Calculated properties

| compound | space group | case | theory | remark | result |
|---|---|---|---|---|---|
| ZnBeGeSiN4 | Pc | - | HSE06 hybrid DFT | - | volume 9.7 Å³/atom |
| RbScF4 | Ima2 | - | HSE06 hybrid DFT | - | theoretical least direct gap 8.88 eV |
| Sc2HfPb2N2 | P-3m1 | - | r2SCANh | - | net magnetic moment 0.00 μB/atom |
| Sr2TiGeO6 | P4/mmm | - | r2SCAN+rVV10 | - | net magnetic moment 0.00 μB/atom |
| (112)-oriented BaW4N5 surface | P4/mmm | - | r2SCAN+rVV10 | - | work function 3.89 eV |
| Sc3InZr2N6 | P-3m1 | - | r2SCAN meta-GGA | - | density 5.56 g/cm³; energy above competing phases 86 meV/atom; cohesive energy 6.26 eV/atom |
| Ba2HfTiO6 | Fm-3m | missing oxygen atom (VO) | r2SCAN, against HSE06's band edges | - | O vacancy's donor level below the conduction-band bottom 0.02 eV; defect's deepest level, from the nearer band edge 0.73 eV |
| Li2Sn3O7 | P-1 | interstitial hydrogen atom (H_i) | a hydrogen-like model (on r2SCAN+rVV10's band mass) | a hydrogen-like estimate | interstitial hydrogen's donor level below the conduction-band bottom, by DD-RSH-CAM 0.06 eV; defect's deepest level by DD-RSH-CAM, from the nearer band edge 0.06 eV |
| Hf7Nb2N9 | I4mm | - | r2SCAN meta-GGA | - | volume 11.4 Å³/atom |
| Cs2Ba2Te3 | R-3m | - | r2SCAN+rVV10 | - | net magnetic moment 0.00 μB/atom |
| Ba4Sr5Mn8TiO27 | R3m | - | HSE06 hybrid DFT | - | theoretical band gap 3.77 eV |
| KH2S3 | P1 | - | HISS | - | theoretical band gap by HISS 3.86 eV; theoretical excess of the least direct gap over the band gap by HISS 0.07 eV |
| YNb3O6 | Cm | - | DFT (PBEsol) | - | shear modulus 105 GPa; Young's modulus 261 GPa |
| AuGaO2 | R-3m | - | r2SCAN meta-GGA | - | shear modulus 60 GPa; Young's modulus 162 GPa |
| Pd4Ga3Sn | P2_1 | - | r2SCAN meta-GGA | - | net magnetic moment 0.00 μB/atom |
| (10-11)-oriented NaY3CuAu3Si4 surface | P6_3/mmc | - | DFT (PBEsol) | - | surface energy 1.15 J/m2 |